The reaction HfCp2Me2 → Hf(C5H5)2Me* + Me* (HfCp2Me2 = bis(cyclopentadienyl)dimethylhafnium) at a full inhibitor layer of butylphosphonic acid (bound by BuPO3H2 → PC4H10O3* + ½ H2; 5.4 per nm²) on clean W(110) surface (1.48 nm² cell, gas at 10 Pa) was studied in transition-state theory on r2SCAN+rVV10 (remark: not checked against measurements; a surface atom is drawn up, over an unknown barrier; from a constrained structure, not a true saddle; its electronic state is in doubt; the final products' energy is unknown; the inhibitors move aside, over an unknown barrier; with estimated vibrations), where its log10 of the net rate per site in s⁻¹, ignoring competing reactions (150 °C) equals -134.3, its log10 of the net rate per site in s⁻¹, ignoring competing reactions (250 °C) equals -109.4 and its log10 of the net rate per site in s⁻¹, ignoring competing reactions (350 °C) equals -92.4.
Within r2SCAN ΔSCF on r2SCAN+rVV10 geometries, a surface O atom (bonded to H, and to C of the adsorbate; donating an H bond to O; 1.1 Å below the adsorbate-free surface's top heavy atom) beside reacted HCHO (turned into CH3O2 (with OH from the slab, on Al)) on amorphous Al2O3 surface with OH at an areal density of 7.2 nm⁻² (coverage 0.90 per nm²) (remark: one small patch, and a learned potential made the glass; the surface is metastable, as it has a lower form; other products may be lower) is found to have a core-level O 1s binding energy (from the vacuum level of the adsorbate-free surface, calibrated to one measured line) of 537.69 eV, a core-level O 1s binding-energy shift (relative to the substrate's own line) of 1.66 eV, an initial-state part of the O 1s shift (relative to the substrate's own line) of 1.04 eV and a final-state (screening) part of the O 1s shift (relative to the substrate's own line) of 0.62 eV.
An O atom (of a hydroxyl; neighbours Ga at 1.93 Å (which has 5 O), Zn at 2.12 Å (5 O), In at 2.27 Å (5 O); H at 1.017 Å; 1.02 Å from the defect) at an O vacancy holding two H (charge +2; as one H on metal and a hydroxyl; the missing O was bonded to 2 In, 1 Ga and 1 Zn; nearest metals Zn at 1.9 Å, In at 2.2 Å, Ga at 2.4 Å, In at 2.6 Å and Zn at 3.2 Å) in a-InGaZnO (In:Ga:Zn = 2:1:2) was studied in DFT (r2SCAN) (remark: such values missed their lab check; a learned potential made the glass; the sign means little, as η is near 1), where its quadrupole coupling C_Q of ¹⁷O equals 3.42 MHz and its field-gradient asymmetry η equals 0.84.
The reaction O-H* + Ru(cymene)(chd) → O-Ru(chd)(cymene·H)* (Ru(cymene)(chd) = (1,3-cyclohexadiene)(p-cymene)ruthenium) at a full inhibitor layer of bis(dimethylamino)dimethylsilane (bound by SiMe2(NMe2)2 + H* → SiC4H12N* + C2H7N; 2.1 per nm²) on amorphous SiO2 with 4.1 OH per nm² (1.45 nm² cell, gas at 10 Pa) was studied in transition-state theory on ωB97M-V//r2SCAN+rVV10 (remark: not checked against measurements; from a constrained structure, not a true saddle; one patch of a glass that a learned potential made; the product can fall back, so it assumes a further step that takes 1 s; the slab has a lower form; with estimated vibrations), where its log10 of the net rate per site in s⁻¹, ignoring competing reactions (150 °C) equals -26.2, its log10 of the net rate per site in s⁻¹, ignoring competing reactions (250 °C) equals -24.3 and its log10 of the net rate per site in s⁻¹, ignoring competing reactions (350 °C) equals -23.0.